{"compound": "CoAl", "space_group": "R-3m, rhombohedral", "system": "(10-10) facet, 6.2 Å thick", "method": "DFT-PBE", "magnetic moment [μ_B/atom]": 0.34}
{"compound": "rutile SnO₂", "system": "(100) facet, 9.6 Å thick", "method": "PW91", "surface energy γ [J/m^2]": 1.09}
{"compound": "Al5InSb6", "space_group": "P31m", "system": "(10-10) surface, 13.1 Å film", "method": "DFT-r2SCAN", "IP [eV]": 5.13}
{"compound": "Ti₂CN", "space_group": "P4/mmm, tetragonal", "system": "neutral N vacancy, 32 atoms per supercell", "method": "DFT-PBE", "average outward displacement of the defect's nearest neighbors [angstrom]": 0.104, "maximum change in position of a host atom [angstrom]": 0.111}
{"compound": "TaNbN", "space_group": "P4/nmm", "method": "DFT-PBEsol", "cell volume per atom [Å³/atom]": 12.8}
{"compound": "CdSe", "system": "(110) film, t ≈ 9 Å, outermost Se atoms replaced with S", "method": "PW91", "EA [eV]": 4.36}
{"compound": "MoN", "space_group": "Amm2, orthorhombic", "system": "W-on-Mo substitution, biaxial ε∥ = -3% on (10-10), 25% W", "method": "DFT-PBE", "density of states within about 0.4 eV of the Fermi energy [states/eV per atom]": 0.539}
{"compound": "Cd₃In", "space_group": "Immm, orthorhombic", "system": "(010) facet, 5.5 Å thick", "method": "DFT-PBEsol", "mean nearest-neighbour distance [angstrom]": 2.910, "vertical distance between the film's topmost and bottommost nuclei [angstrom]": 2.934, "minimum nearest-neighbour distance [angstrom]": 2.910}
{"compound": "Sn₂GeSeTe₂", "space_group": "P3m1, trigonal", "method": "DFT-PBE", "formation energy [eV per atom]": -0.25}
{"compound": "KTaO3", "space_group": "P4/mmm", "system": "under -1% of biaxial strain in the (001) plane", "method": "DFT-PBE", "a-axis lattice constant [angstrom]": 3.988, "c-axis lattice parameter [angstrom]": 4.044}
{"compound": "cubic GaN", "system": "(110) facet, 9.5 Å thick", "method": "DFT (LDA)", "calculated band gap [eV]": 1.68, "experiment": "bulk GaN (zincblende, F-43m): band gap = 3.23 eV (direct, modulated photoreflectance)"}
{"compound": "CSi₃", "space_group": "P-4m2, tetragonal", "method": "DFT-PBEsol", "density of states within about 0.4 eV of the Fermi energy [states/eV per atom]": 0.137}
{"compound": "In₂GaPAs₂", "space_group": "Cm, monoclinic", "system": "(010) facet, 6.2 Å thick", "method": "PBE0@PBE", "EA [eV]": 4.07}
{"compound": "CeCu₂Ge₂", "space_group": "I4/mmm, tetragonal", "system": "Ga-on-Ge substitution, on 1 of 10 sublattice sites", "method": "PET-OMat-S (machine-learned potential)", "ΔE_sub [eV]": 0.23}
{"compound": "RuIr", "space_group": "P-6m2, hexagonal", "system": "(11-20) facet, 9.5 Å thick", "method": "DFT-PBEsol", "surface energy γ [J/m^2]": 3.74}
{"compound": "Co2Ni", "space_group": "P-3m1", "system": "(0001) surface, 12.0 Å film", "method": "vdW-DF2", "density of states within about 0.2 eV of the Fermi energy [states/eV per atom]": 1.165, "spin polarization around the Fermi energy [%]": -74.79, "maximum spin magnetic moment on a single atom [μ_B]": 1.703}